Computed values

hybrid DFT (HSE06) gives Tb7MnI12 in R-3 (remark: 4f levels left out) a computed minimum direct band gap of 0.72 eV.
r²SCAN+rVV10 predicts that C18H32O22Y2 in P-1 has a volume per atom of 9.5 Å³ per atom.
r²SCAN+rVV10 gives Tl4Sc3USe8 in R-3m a formation energy per atom of -1.38 eV/atom.
DFT (r2SCAN) predicts that GaAg3Ba in Imma has a formation energy per atom of -0.22 eV/atom.
r²SCAN+U gives LiV2(PO4)3 in P21/c a Curie temperature of 17 K, a mean-field transition temperature TMF of 27 K, a Curie–Weiss θ of 27 K, a magnon band width of 23 meV, a spin wave stiffness parameter Dsw of 44 meV Å² and a micromagnetic exchange stiffness of 0.17 pJ/m.
DFT (r2SCAN) predicts that GaRh2La5 in I4/mcm has a D(EF) of 0.94 per eV per atom.
DFT (r2SCAN) predicts that In11K8 in R-3c has an average Bader volume per K atom of 27.8 Å3 and an average Bader volume per In atom of 46.8 Å3.
r²SCAN+rVV10 gives InMnYTe3 in P21/m a formation energy per atom of -0.93 eV/atom.
r²SCAN+U predicts that Ni2ZnAsO6 in P1 has an electron occupation of the 4p subshell per arsenic atom of 1.1, an occupied As 4p band centre relative to the VBM of -6.08 eV, an electron occupation of the 2p subshell per oxygen atom of 5.1 and an occupied O 2p band centre relative to the VBM of -3.54 eV.
DFT (r2SCAN) predicts that Ga2Ca2Si in C2/m has an average interband ε₂ between 800 and 2500 nm of 18.
DFT (r2SCAN) predicts that Ti3CoCu2S8 in R-3m has a computed electronic band gap of 0.00 eV.
DFT (r2SCAN) gives TiNb2O7 in P1 an electron occupation of the 3d subshell per titanium atom of 1.9, an occupied Ti 3d band centre relative to the VBM of -3.07 eV, an electron occupation of the 4d subshell per niobium atom of 2.5, an occupied Nb 4d band centre relative to the VBM of -3.66 eV, an electron occupation of the 2p subshell per oxygen atom of 4.8 and an occupied O 2p band centre relative to the VBM of -2.35 eV.